Task: estimate the DFT (r2SCAN) result for K1 Pb1 in I41/acd.
Answer: electronic permittivity 11.6, ionic permittivity 5.16, refractive index 3.40, birefringence 0.115, reflectance below the gap 0.298 and electronic polarisability 14.9 Å³ per formula unit

Q: What does hybrid DFT (HSE06) give for Rb2TeO3 in C2/m?
A: The electronic permittivity is 2.59, the refractive index is 1.61, the birefringence is 0.038, the reflectance below the gap is 0.055 and the electronic polarisability is 11.6 Å³ per formula unit.

Q: What does r2SCAN and HSE06 give for zircon-type europium orthovanadate?
A: The electronic permittivity is 3.89, the ionic permittivity is 11.2, the refractive index is 1.97, the birefringence is 0.209, the reflectance below the gap is 0.107 and the electronic polarisability is 9.78 Å³ per formula unit.

Q: What does hybrid DFT (HSE06) give for Ca2 Ni1 O6 Sb1 in P-1?
A: The electronic permittivity is 5.10, the refractive index is 2.26, the birefringence is 0.250, the reflectance below the gap is 0.149 and the electronic polarisability is 15.7 Å³ per formula unit.

Q: What does DFT (r2SCAN) give for LiBrO4·H2O in C2/c?
A: The electronic permittivity is 2.51, the ionic permittivity is 3.34, the refractive index is 1.58, the birefringence is 0.027, the reflectance below the gap is 0.051 and the electronic polarisability is 7.83 Å³ per formula unit.

Task: estimate the hybrid DFT (HSE06) result for Ba1 F5 Ti1 in C2/c.
Answer: electronic permittivity 2.07, refractive index 1.44, birefringence 0.016, reflectance below the gap 0.032 and electronic polarisability 8.16 Å³ per formula unit

Task: estimate the r2SCAN+U and HSE06 result for Na2NiGaF7 in Imma.
Answer: electronic permittivity 2.02, refractive index 1.42, birefringence 0.015, reflectance below the gap 0.030, electronic polarisability 8.17 Å³ per formula unit and highest polar longitudinal frequency 610 cm-1

Task: estimate the hybrid DFT (HSE06) result for Ca2 O4 Ti1 in Fddd.
Answer: electronic permittivity 3.23, refractive index 1.80, birefringence 0.054, reflectance below the gap 0.081 and electronic polarisability 10.2 Å³ per formula unit